We ran vdW-DF2 on Al on the Si site (Al_Si) in GeSi2O6 (C2, monoclinic) (1 of 8 replaced) and found that its net spin moment of the cell is 1 μB and its largest spin moment on one atom is 0.200 μB. We ran DFT (PBEsol) on a neutral missing Ge atom (v_Ge) in alpha-quartz GeO2 (cell size N_atoms = 27) and found that its net spin moment of the cell is 4 μB and its largest spin moment on one atom is 0.833 μB. When Bi on the Zr site (Bi_Zr) (site 2 of 2) in Zr3SiO8 (Cmmm, orthorhombic) (1 of 6 replaced) is calculated with AM05 (remark: doubtful), the net spin moment of the cell is 0.333 μB and the largest spin moment on one atom is 0.052 μB. When a neutral missing Ge atom (v_Ge) (site 2 of 3) in ordered Ge1.5Si1.5N4 (Pm, monoclinic) (cell size N_atoms = 28) is calculated with RPBE+D3, the net spin moment of the cell is 4.001 μB and the largest spin moment on one atom is 0.680 μB. We ran DFT (PBEsol) on Nb on the Sn site (Nb_Sn) in SnGeSiN4 (Cc, monoclinic) (1 of 4 replaced) and found that its net spin moment of the cell is 0.925 μB. We ran revPBE on a neutral Mg vacancy in MgGeN2 (R-3m) (28-atom cell) (remark: doubtful: the moment doesn't fit the electron count, so bands are partly filled on this k-mesh) and found that its net spin moment of the cell is 1.6 μB and its largest spin moment on one atom is 0.132 μB. We ran DFT (r2SCAN) on a neutral F interstitial in SnO2 (P42/nmc) (24-atom cell) and found that its net spin moment of the cell is 1 μB and its largest spin moment on one atom is 0.147 μB. When a neutral missing Br atom (Va_Br) in CsVBr3 (P63/mmc, hexagonal) (cell size N_atoms = 30) is calculated with DFT (r2SCAN) (remark: not the ground state), the net spin moment of the cell is 19 μB and the largest spin moment on one atom is 2.735 μB. We ran DFT (PBEsol) on a neutral Pb vacancy (site 2 of 3) in Pb5S3Se2 (C2/m) (30-atom cell) and found that its net spin moment of the cell is 0.072 μB and its largest spin moment on one atom is 0.004 μB. We ran DFT (PBE) on a neutral missing Mg atom (v_Mg) (site 3 of 3) in Mg6CdZnO8 (P4/mmm, tetragonal) (cell size N_atoms = 32) (remark: doubtful: the moment doesn't fit the electron count, so bands are partly filled on this k-mesh) and found that its net spin moment of the cell is 1.688 μB and its largest spin moment on one atom is 0.146 μB. We ran revPBE on C on the N site (C_N) in wurtzite AlN (1 of 18 replaced) and found that its net spin moment of the cell is 0.999 μB and its largest spin moment on one atom is 0.280 μB. When a neutral missing Zn atom (v_Zn) (site 2 of 2) in MgZn2O3 (R3, rhombohedral) (cell size N_atoms = 24) is calculated with DFT (r2SCAN), the net spin moment of the cell is 1.986 μB and the largest spin moment on one atom is 0.344 μB. When Sn on the Ti site (Sn_Ti) in α-TiCl3 (25% Sn doping) is calculated with hybrid DFT (HSE06), the net spin moment of the cell is 2 μB and the largest spin moment on one atom is 0.902 μB. We ran vdW-DF-cx on Te on the Br site (Te_Br) in CdI2-type MgBr2 (-0.5% biaxial strain in the (0001) plane, 1/18 doping) and found that its net spin moment of the cell is 1 μB and its largest spin moment on one atom is 0.651 μB. We ran revTPSS on Mg on the Al site (Mg_Al) (site 1 of 2) in InGaAl2N4 (Cm, monoclinic) (25% Mg doping) and found that its net spin moment of the cell is 0.965 μB and its largest spin moment on one atom is 0.267 μB. When a neutral Mo-on-Zr antisite in Li2ZrMoO6 (R3) (40-atom cell) is calculated with DFT (PBE), the net spin moment of the cell is 2 μB. When a neutral Ta-on-Ga antisite defect (Ta_Ga) in Cd2GaTaP4 (Pmm2, orthorhombic) (cell size N_atoms = 32) is calculated with r2SCAN+D3(BJ) (remark: doubtful), the net spin moment of the cell is 2 μB. When Bi on the Ti site (Bi_Ti) in SrTiO3 (R3m, rhombohedral) (1 of 7 replaced) is calculated with BLYP, the net spin moment of the cell is 1 μB and the largest spin moment on one atom is 0.189 μB. When P on the O site (P_O) in TiO2 (P3121, trigonal) (1 of 18 replaced) is calculated with DFT (PBE), the net spin moment of the cell is 1 μB and the largest spin moment on one atom is 0.387 μB. When a neutral Cd vacancy in H2CdO2 (P-3m1) (30-atom cell) is calculated with PBE+D3, the net spin moment of the cell is 2 μB and the largest spin moment on one atom is 0.278 μB. When a neutral missing Sb atom (v_Sb) in CdSbS2Br (C2/m, monoclinic) (cell size N_atoms = 30) is calculated with DFT (PBE) (remark: doubtful), the net spin moment of the cell is 0.952 μB. When a neutral missing Mo atom (v_Mo) in ordered W0.5Mo0.5S2 (P-6m2, hexagonal) (biaxial ε_∥ = +2% on (0001), 24 atoms/cell) is calculated with PBE+D3(BJ) (remark: doubtful: the moment doesn't fit the electron count, so bands are partly filled on this k-mesh), the net spin moment of the cell is 1.81 μB and the largest spin moment on one atom is 0.259 μB. When Ge substituting for As (site 1 of 5) in In3Ga3As5Sb (P3m1) (1 in 20) is calculated with DFT (PBEsol) (remark: doubtful: the moment doesn't fit the electron count, so bands are partly filled on this k-mesh), the net spin moment of the cell is 0.713 μB and the largest spin moment on one atom is 0.053 μB. We ran hybrid DFT (HSE06) on Ta substituting for Mo in 2H-MoSe2 (P63/mmc) (under +3.6% of biaxial strain in the (0001) plane, 1 in 8) (remark: doubtful) and found that its net spin moment of the cell is 0.497 μB and its largest spin moment on one atom is 0.103 μB.